First-principles data

VASP (LDA) gives knock-on displacement of Hg in GaP at a strain of −2.5% an e-beam energy at the onset of atomic displacement of 660 keV, a Frenkel energy of 4.99 eV, an energy barrier to the displaced atom's return of 0.235 eV and a pair relaxation volume of -7.97 Å^3. VASP (PBEsol) gives RhBe (B2) at Be richness 0.6 a dominant-facet area fraction of 79.8 %, a mean work function of 4.21 eV and a mean surface stress of -0.248 N/m. r2SCAN predicts that Mo12Al3Si (space group Pmmm) has a mean atomic volume of 15.0 A^3/atom. r2SCAN gives SnInRh (space group I4/mmm) a mass density of 8.83 g/cc, an energy above the convex hull of competing phases of 5 meV atom⁻¹, an E_coh per atom of 4.12 eV/atom and a DOS at the Fermi level of 0.53 per eV per atom. LDA predicts that thorium oxide telluride (space group P4/nmm) has a formation enthalpy of -2.84 eV/atom. a fit to the RPA's screening (on r2SCAN's bands) predicts that KMgCl3 (space group Pm-3m) has an inverse range of the dielectric screening of 1.31 Å⁻¹. a learned potential, on slabs that it relaxed and DFT didn't predicts that Tm2BaO4 (space group Pnma) has a Wulff-averaged surface energy from slabs optimized by a machine learning interatomic potential without DFT relaxation of 1.24 J/m², a fractional contribution of the dominant facet family to the Wulff surface area, using MLFF-relaxed rather than DFT-relaxed slabs of 31 %, a Wulff shape flatness (MLIP-relaxed slabs, no DFT relaxation) of 1.07, an elongation of the Wulff construction from slabs optimized with a machine learning interatomic potential but not with DFT of 1.04 and an equilibrium morphology sphericity (slabs optimised by ML potential, not by DFT) of 0.94. r2SCAN+rVV10 predicts that pyrite-type PtP2 (space group Pa-3) has a net magnetic moment μ of 0.00 μB/atom. r2SCAN predicts that the (100) surface of BaPdP (space group P21/c) has an IP of 1.08 eV. VASP (PBEsol with hybrid band edges) gives GaAs with 40% AlAs, doped with 10^15.5 cm⁻³ Mg, grown at 550 °C with anion share 0.42 a log₁₀ of the free-hole density n_h in cm⁻³ of 15.50, an acceptor ionization energy E_A of 0.0353 eV and a supersaturation Δμ of -0.520 eV. HSE06 predicts that BaMg2BiSb (space group P3m1) has a mean atomic volume of 33.3 A^3/atom. r2SCAN gives MgRb2Cl4 (space group I4/mmm) a net magnetic moment μ of 0.00 μB/atom. r2SCAN gives a (110)-oriented TaRhBa2O6 surface (space group Fm-3m) an E_surf of 1.57 J/m². HSE (33% exact exchange) with PBEsol spin-orbit and vibrational edge shifts gives CuI doped to 10^15.5 cm⁻³ with lithium and grown at 210 °C in 10^0 bar of hydrogen with the anion chemical potential a fraction 0.8 of the way from the anion-poor to the anion-rich limit (remark: hydrogen from H2 or its compound with the anion, whichever gives it the lower chemical potential) an acceptor ionization energy E_A of 0.150 eV. r2SCAN predicts that Mo2MgCN2 (space group P6_3/mmc) has a mass density of 7.17 g/cc, an energy above the convex hull of competing phases of 6 meV atom⁻¹, an E_coh per atom of 5.78 eV/atom and a DOS at the Fermi level of 0.09 per eV per atom. r2SCAN predicts that Bi2YO4Cl (space group P4/mmm) has a net magnetic moment μ of 0.00 μB/atom.